Crystal  Space group  System  Method  Remark  Result
h-BN  -  pair made of a silicon-on-boron substitution and a carbon-on-nitrogen substitution, at the measured lattice, charge +1, spin 1/2, about Cs symmetry, nucleus: N with 2 B at 1.44 to 1.45 Å and 1 Si at 1.67 Å, 2.76 Å from the atom with the most spin, mean of 2 alike  DD-PBE0 on HSE06 geometries  -  isotropic ¹⁴N hyperfine coupling a 1.94 MHz; axial ¹⁴N hyperfine coupling b (A∥ = a + 2b) 1.08 MHz; quadrupole coupling eQVzz/h of ¹⁴N -1.33 MHz; net spin on the atom (in its Voronoi cell) 0.016 electrons
w-AlN  -  pair made of a magnesium-on-aluminum substitution and a hafnium-on-aluminum substitution, charge -1, spin 1/2, about Cs symmetry, nucleus: N with 4 Al at 1.87 to 1.91 Å, 3.66 Å from the atom with the most spin, mean of 2 alike  hybrid DFT (HSE06)  -  isotropic ¹⁴N hyperfine coupling a 15.1 MHz; axial ¹⁴N hyperfine coupling b (A∥ = a + 2b) 0.99 MHz; quadrupole coupling eQVzz/h of ¹⁴N -0.13 MHz; field-gradient asymmetry η 0.61; net spin on the atom (in its Voronoi cell) 0.037 electrons; net s spin on the atom (in its PAW sphere) 0.005 electrons
wurtzite GaN  P6$_3$mc, No. 186  pair made of a manganese-on-gallium substitution and a lithium-on-gallium substitution, charge +1, spin 1/2, about Cs symmetry, nucleus: N with 3 Ga at 1.94 Å, 5.13 Å from the atom with the most spin  PBEsol on HSE06 geometries  the ground state is unsure; may not be the lowest state of this charge; may be spin-contaminated  isotropic ¹⁴N hyperfine coupling a -16.5 MHz; axial ¹⁴N hyperfine coupling b (A∥ = a + 2b) -24.4 MHz; quadrupole coupling eQVzz/h of ¹⁴N 2.21 MHz; net spin on the atom (in its Voronoi cell) -0.534 electrons
beta-Si$_3$N$_4$  P6$_3$/m, No. 176  mercury-on-silicon substitution, charge -1, spin 1/2, about Cs symmetry, nucleus: N with 2 Si at 1.68 to 1.69 Å and 1 Hg at 2.16 Å, with the most spin  DD-PBE0 on HSE06 geometries  -  isotropic ¹⁴N hyperfine coupling a 30.1 MHz; axial ¹⁴N hyperfine coupling b (A∥ = a + 2b) 24.4 MHz; quadrupole coupling eQVzz/h of ¹⁴N 4.83 MHz; net spin on the atom (in its Voronoi cell) 0.474 electrons